Computed values

[r2SCAN] Sc3Hf5N8 (R-3m): net spin moment = 0.0 μ_B/atom
[r2SCAN] LiMgTiTaO6 (R3): net spin moment = 0.0 μ_B/atom
[LDA] Ni16GaSi31 (I-43m): net spin moment = 0.0 μ_B/atom
[r2SCAN] Mg2InIrTeO8 (C2): net spin moment = 0.0 μ_B/atom